- gas-phase reaction CH3C(O)OH + cyclo[OSiH2OSiH2OSiH2OSiH2] → CH3C(O)OSiH2OSiH2OSiH2OSiH2OH, second reactant: a molecular model of a siloxane ring of four Si; surface modeled: silica: transition-state theory with Eckart tunneling on ωB97M-V//ωB97X-D3(BJ) (remark: not checked against measurements) log10 of the per-collision reaction probability at 100 °C in the high-pressure limit -13.0, log10 of the per-collision reaction probability at 200 °C in the high-pressure limit -11.6, log10 of the per-collision reaction probability at 300 °C in the high-pressure limit -10.7, log10 of the per-collision reaction probability at 400 °C in the high-pressure limit -10.0
- amorphous HfO2 with 6.7 OH per nm², tricarbonyl(trimethylenemethane)ruthenium adsorbed on a full inhibitor layer of ethanol (bound by EtOH + OH* → C2H5O* + H2O; 5.9 per nm²), less one molecule per cell,, 1.19 nm² cell: r2SCAN+rVV10 (remark: one patch of a glass that a learned potential made) nearest-neighbor distance from the molecule's O to surface Hf 2.85 angstrom, z(Ru, precursor) − z(top heavy atom, undisturbed layer) -0.4 angstrom, adsorbate net charge from Bader analysis -0.02 e
- aqueous [In(SO4)(OH)(H2O)4] complex, octahedral, singlet, ligand bound by 1 sulfuryl O; ligand, in any protonation state: sulfate: ωB97M-V/SMD//B3LYP-D4 with 12 explicit outer waters intrinsic atomic orbital charge summed over the explicit outer waters 0.21 e
- aqueous conversion of [Ce(C2H4NO2)(H2O)7]²⁺ (tricapped trigonal prismatic, doublet, ligand bound by 2 carboxyl O) to [Ce(C2H4NO2)(H2O)7]²⁺ (square antiprismatic, doublet, ligand bound by 1 carboxyl O), ligand, in any protonation state: glycinate: LC-ωPBE-D3(BJ)/SMD//B3LYP-D4 with no outer waters (remark: not checked against measurements) standard free energy change ΔG° at 25 °C -4.2 kJ/mol
- splitting of surface-bound AlH2(N(CH3)2) into surface-bound AlH2 and N(CH3)2 fragments on the Al-terminated (110) face of Al3Ta: harmonic transition-state theory on optB88-vdW//rev-vdW-DF2 (remark: the same calculation in rev-vdW-DF2 missed its lab check on barriers) log10(k_f/s⁻¹) at 200 °C 3.0, log10(k_f/s⁻¹) at 300 °C 4.8, log10(k_f/s⁻¹) at 400 °C 6.1, log₁₀(k_−1/s⁻¹), reverse step, per site with θ = 1 for each reacting adsorbate, T = 300 °C 9.2, log10 of the reaction probability per gas-surface collision at 300 °C 0.0
- the reaction Ti(CH3)* → Ti(CH2)* + H* on Al-terminated Al3Ti(110): harmonic transition-state theory on r2SCAN+rVV10//rev-vdW-DF2 (remark: the same calculation in rev-vdW-DF2 missed its lab check on barriers; the barrier may be too low, as DFT didn't follow the whole path) log10(k_f/s⁻¹) at 200 °C 2.9, log10(k_f/s⁻¹) at 300 °C 4.6, log10(k_f/s⁻¹) at 400 °C 5.8
- 6-cation-layer free-standing (0001) slab of hexagonal wurtzite ZnO (P63mc), 2×2 cell (36 Å²), adsorbed ion pairs at 2 per cell, F⁻ on the positive face, H⁺ on the negative face: r2SCAN+rVV10 (remark: the same calculation in HSE06 missed its lab check; sensitive to the arrangement of H; the k-mesh can miss a band edge) ionization energy (IE) from the bulk VBM at the face with positive polarization charge 6.93 eV, bulk-referenced ionization potential of the negatively polarized surface 4.84 eV
- Cl_O in amorphous In-Ga oxide (In:Ga = 2:1), O site, originally CN = 4 with r(Ga–O) = 1.87, 1.89 Å and r(In–O) = 2.41, 2.47 Å: DD-PBE0 (remark: a learned potential made the glass; not checked against measurements; one site in one model) (1+/1-) thermodynamic transition level below the conduction band edge -0.37 eV
- monoclinic ZrO2 (space group P21/c), C on O's site next to a vacancy of O, charge -1, spin 1/2, on the O site with 4 Zr at a mean 2.21 Å and the O site with 3 Zr at a mean 2.09 Å, about C1 symmetry, nucleus: Zr with 5 O at 2.07 to 2.32 Å and 1 C at 2.10 Å, 3.47 Å from the atom with the most spin: r2SCAN on HSE06 geometries Voronoi spin population of the atom 0.162 electrons
- amorphous multicomponent oxide with In, Ga and Zn cations in a mole ratio of 3:2:1, O atom (bonded to 2 In and 1 Ga; to 2 In, 1 Ga and 1 Zn without the defect; 2.47 Å from the defect) at an O vacancy holding one H (charge -1; as H on metal; the missing O was bonded to 3 In and 1 Ga; nearest metals Ga at 2.0 Å, In at 2.3 Å, In at 2.3 Å, In at 2.8 Å and Zn at 3.5 Å): LAK on r2SCAN geometries (remark: such values missed their lab check; a learned potential made the glass; it may ionize in a larger cell; metals trap two of the electrons, and in HSE06 such forms are almost never as stable as charge +1; includes a lasting rearrangement of the glass) ¹⁷O quadrupolar coupling constant C_Q 4.69 MHz
- α-quartz SiO2(0001) surface with 9.7 F atoms/nm², etch step (*O)SiF3 + HF(g) + HF(g) → *OH + HF(g) + SiF4(g) (HF breaking the last Si-O back bond, with a second HF as the proton's relay; once the site has reacted with 1 HF), cell area 1.44 nm²: r2SCAN+rVV10 change in perpendicular dipole moment per cell from the starting surface to the end of the step (positive towards the vacuum, any evolved gas removed) 0.14 e Å
- gas-phase dissociative electron attachment e⁻ + GeCl2(NMe2)2 → GeCl(NMe2)2⁻ + Cl: PBE0-D3(BJ)//ωB97X-D3(BJ) (remark: not checked against measurements) 0 K thermochemical threshold energy 1.68 eV